First-principles data

Crystal; Symmetry; Method; Result
barium gallium silicide Ba₃Ga₂Si₄; C2/m; DFT-r2SCAN; "imaginary part of the dielectric constant due to interband transitions at 3 eV 12; imaginary part of the dielectric constant due to interband transitions at 5 eV 7.8"
intermetallic MgAuZn; Cmcm; DFT-r2SCAN; "imaginary part of the dielectric constant due to interband transitions at 3 eV 8.7; imaginary part of the dielectric constant due to interband transitions at 5 eV 3.4"
intermetallic Sc₄Ni₂IrCu; R3̄m; DFT-r2SCAN; "imaginary part of the dielectric constant due to interband transitions at 0.5 eV 88; imaginary part of the dielectric constant due to interband transitions at 0.75 eV 43; imaginary part of the dielectric constant due to interband transitions at 1 eV 27; imaginary part of the dielectric constant due to interband transitions at 1.25 eV 14; imaginary part of the dielectric constant due to interband transitions at 1.5 eV 10; imaginary part of the dielectric constant due to interband transitions at 2 eV 8.4"
niobium vanadium phosphide NbVP; P6̄2m; DFT-r2SCAN; "imaginary part of the dielectric constant due to interband transitions at 3 eV 20; imaginary part of the dielectric constant due to interband transitions at 5 eV 10"
intermetallic Ti₂PdPt₅; Pbam; DFT-r2SCAN; "imaginary part of the dielectric constant due to interband transitions at 0.5 eV 14; imaginary part of the dielectric constant due to interband transitions at 0.75 eV 25; imaginary part of the dielectric constant due to interband transitions at 1 eV 39; imaginary part of the dielectric constant due to interband transitions at 1.25 eV 33; imaginary part of the dielectric constant due to interband transitions at 1.5 eV 32; imaginary part of the dielectric constant due to interband transitions at 2 eV 47"
intermetallic Ti₂WSn; P4/mmm; DFT-r2SCAN; "imaginary part of the dielectric constant due to interband transitions at 3 eV 20; imaginary part of the dielectric constant due to interband transitions at 5 eV 13"
Mn4Fe2Ga3; P-3m1; DFT-r2SCAN; "imaginary part of the dielectric constant due to interband transitions at 0.5 eV 28; imaginary part of the dielectric constant due to interband transitions at 0.75 eV 22; imaginary part of the dielectric constant due to interband transitions at 1 eV 20; imaginary part of the dielectric constant due to interband transitions at 1.25 eV 18; imaginary part of the dielectric constant due to interband transitions at 1.5 eV 18; imaginary part of the dielectric constant due to interband transitions at 2 eV 16"
intermetallic SrMg₂; Imma; DFT-r2SCAN; "imaginary part of the dielectric constant due to interband transitions at 3 eV 3.3; imaginary part of the dielectric constant due to interband transitions at 5 eV 1.8"
titanium vanadium carbide Ti₃VC₄; I4/mmm; DFT-r2SCAN; "imaginary part of the dielectric constant due to interband transitions at 0.5 eV 22; imaginary part of the dielectric constant due to interband transitions at 0.75 eV 13; imaginary part of the dielectric constant due to interband transitions at 1 eV 12; imaginary part of the dielectric constant due to interband transitions at 1.25 eV 12; imaginary part of the dielectric constant due to interband transitions at 1.5 eV 15; imaginary part of the dielectric constant due to interband transitions at 2 eV 19"
intermetallic Ni₂IrPt; P4/mmm; DFT-r2SCAN; "imaginary part of the dielectric constant due to interband transitions at 0.5 eV 208; imaginary part of the dielectric constant due to interband transitions at 0.75 eV 147; imaginary part of the dielectric constant due to interband transitions at 1 eV 108; imaginary part of the dielectric constant due to interband transitions at 1.25 eV 69; imaginary part of the dielectric constant due to interband transitions at 1.5 eV 46; imaginary part of the dielectric constant due to interband transitions at 2 eV 28"
lanthanum tin phosphide La₅Sn₃P; P6₃/mcm; DFT-r2SCAN; "imaginary part of the dielectric constant due to interband transitions at 0.5 eV 25; imaginary part of the dielectric constant due to interband transitions at 0.75 eV 28; imaginary part of the dielectric constant due to interband transitions at 1 eV 27; imaginary part of the dielectric constant due to interband transitions at 1.25 eV 16; imaginary part of the dielectric constant due to interband transitions at 1.5 eV 13; imaginary part of the dielectric constant due to interband transitions at 2 eV 16"
intermetallic Ni₄IrGa₅; P4/mmm; DFT-r2SCAN; "imaginary part of the dielectric constant due to interband transitions at 0.5 eV 46; imaginary part of the dielectric constant due to interband transitions at 0.75 eV 17; imaginary part of the dielectric constant due to interband transitions at 1 eV 9.2; imaginary part of the dielectric constant due to interband transitions at 1.25 eV 14; imaginary part of the dielectric constant due to interband transitions at 1.5 eV 14; imaginary part of the dielectric constant due to interband transitions at 2 eV 11"